Simulation summary

| Compound | Symmetry | Theory | Worst-axis ρ0λ [×10⁻¹⁶ Ω m²] |
|---|---|---|---|
| calcium magnesium scandium selenide (Ca3MgSc3Se8) | #166 | r²SCAN | 44.7 |
| TiNb2Ir | P42/mmc | r²SCAN | 16.2 |
| Zr2Pt2Au intermetallic | #127 | r²SCAN | 16.3 |
| NiSi3P2 | #1 | r²SCAN | 442 |